Computed values

Q: What does rVV10 give for KMg₂Ga (F4̄3m)?
A: The energy of formation is 0.13 eV/atom.

Q: What does r2SCAN+rVV10 give for CdSn₅O₆ (Pmm2) (remark: doubtful: it includes the strain energy of another functional's geometry)?
A: The energy of formation is -1.37 eV/atom.

Q: What does DFT-PBE give for K₅NBr₂ (P4/mmm)?
A: The energy of formation is -0.60 eV/atom.

Task: estimate the DFT (LDA) result for Pb₂FeCoO₆ (Fm3̄m).
Answer: energy of formation -1.29 eV/atom